Computed values

Within BLYP, neutral Y on the Al site in cubic Laves phase YAl2 (24-atom cell, Al-rich growth conditions) (remark: doubtful: it includes the strain energy of another functional's geometry) is found to have an E_f of 3.8 eV.

Cd2InGa3S8 (cadmium indium gallium sulfide) (space group C2) was studied in r²SCAN, where its cell volume per atom equals 24 Å³/atom.